DFT results

Q: What does rev-vdW-DF2//r2SCAN+rVV10 give for MoF6 adsorbed on a full inhibitor layer of ethanol (bound by EtOH → C2H5O* + ½ H2; 6.7 per nm²), less one molecule per cell, on clean (100) surface of TiN (surface cell area 1.78 nm²) (remark: not checked against measurements)?
A: The adsorption energy for molecular (undissociated) adsorption, negative if favorable is -3.24 eV.

Q: What does r2SCAN+rVV10 give for HfI4 adsorbed on a full inhibitor layer of butylphosphonic acid (bound by BuPO3H2 + OH* → PC4H10O3* + H2O; 3.3 per nm²), less one molecule per cell, on amorphous HfO2 with 6.7 OH per nm² (1.19 nm² cell) (remark: not checked against measurements; one patch of a glass that a learned potential made)?
A: The adsorption energy for molecular (undissociated) adsorption, negative if favorable is -1.53 eV.

Task: estimate the r2SCAN+rVV10 result for bis(2,4-dimethylpentadienyl)ruthenium adsorbed on β-Si3N4(0001) surface with OH and NH densities of 6.0 and 6.0 nm⁻², respectively (surface cell area 1.50 nm²) (remark: not checked against measurements; the slab has a lower form).
Answer: adsorption energy for molecular (undissociated) adsorption, negative if favorable -0.90 eV

Q: What does rev-vdW-DF2//r2SCAN+rVV10 give for H2 adsorbed on a full inhibitor layer of butylphosphonic acid (bound by BuPO3H2 + OH* → PC4H10O3* + H2O; 5.4 per nm²) on amorphous Al2O3 with 7.2 OH/nm² (surface cell area 1.11 nm²) (remark: r2SCAN+rVV10 missed its lab check on layers' densities and losses; one patch of a glass that a learned potential made; the reference surface relaxed to a lower form; the slab has a lower form)?
A: The adsorption energy for molecular (undissociated) adsorption, negative if favorable is -0.09 eV.

Q: What does optB88-vdW//r2SCAN+rVV10 give for RuO4 adsorbed on a full inhibitor layer of benzenethiol (bound by PhSH → C6H5* + S* + ½ H2; 1.9 per nm²) on clean ruthenium (0001) surface (surface cell area 1.57 nm²) (remark: not checked against measurements; the inhibitors move aside, over an unknown barrier)?
A: The adsorption energy for molecular (undissociated) adsorption, negative if favorable is -2.97 eV.

Q: What does optB88-vdW//r2SCAN+rVV10 give for tricarbonyl(trimethylenemethane)ruthenium adsorbed on amorphous Ta2O5 with 4.7 OH/nm² (surface cell area 1.27 nm²) (remark: not checked against measurements; one patch of a glass that a learned potential made; the slab has a lower form)?
A: The adsorption energy for molecular (undissociated) adsorption, negative if favorable is -1.06 eV.

Task: estimate the HSE06-D3(BJ)//r2SCAN+rVV10 result for methoxo(methyl)bis(methylcyclopentadienyl)hafnium adsorbed on a full inhibitor layer of butylphosphonic acid (bound by BuPO3H2 + OH* → PC4H10O3* + H2O; 3.4 per nm²), less one molecule per cell, on amorphous SiO2 with 4.1 OH/nm² (surface cell area 1.45 nm²) (remark: not checked against measurements; a better pose may have been missed; one patch of a glass that a learned potential made; the slab has a lower form).
Answer: adsorption energy for molecular (undissociated) adsorption, negative if favorable -1.00 eV

Q: What does optB88-vdW//r2SCAN+rVV10 give for Mo(CO)6 adsorbed on a full inhibitor layer of iodoethane (bound by EtI → C2H4* + I* + ½ H2; 2.7 per nm²), less one molecule per cell, on clean tungsten (110) surface (surface cell area 1.48 nm²) (remark: not checked against measurements; the reference layer relaxed to a lower form)?
A: The adsorption energy for molecular (undissociated) adsorption, negative if favorable is -0.67 eV.

Task: estimate the ωB97M-V//r2SCAN+rVV10 result for MoO2Cl2 adsorbed on a full inhibitor layer of ethanol (bound by EtOH + OH* → C2H5O* + H2O; 4.1 per nm²) on amorphous TiO2 with 4.1 OH per nm² (1.46 nm² cell) (remark: not checked against measurements; one patch of a glass that a learned potential made).
Answer: adsorption energy for molecular (undissociated) adsorption, negative if favorable -1.00 eV

Q: What does optB88-vdW//r2SCAN+rVV10 give for RuO4 adsorbed on a full inhibitor layer of hexafluoroacetylacetone (enol) (bound by Hhfac → C5HO2F6* + ½ H2; 2.7 per nm²), less one molecule per cell, on clean copper (111) surface (surface cell area 1.48 nm²) (remark: not checked against measurements)?
A: The adsorption energy for molecular (undissociated) adsorption, negative if favorable is -2.82 eV.

Q: What does r2SCAN+rVV10 give for tricarbonyl(trimethylenemethane)ruthenium adsorbed on a full inhibitor layer of butanethiol (bound by BuSH → C4H9S* + ½ H2; 5.9 per nm²), less one molecule per cell, on clean molybdenum (110) surface (surface cell area 1.54 nm²) (remark: not checked against measurements)?
A: The adsorption energy for molecular (undissociated) adsorption, negative if favorable is -0.34 eV.

Q: What does ωB97M-V//r2SCAN+rVV10 give for tetraisopropoxohafnium adsorbed on (3 NH2 + 1 NH3) per 4 top Al atoms on AlN(0001) (surface cell area 1.00 nm²) (remark: not checked against measurements; crowded by its periodic images; the polar slab has an unscreened field)?
A: The adsorption energy for molecular (undissociated) adsorption, negative if favorable is -1.57 eV.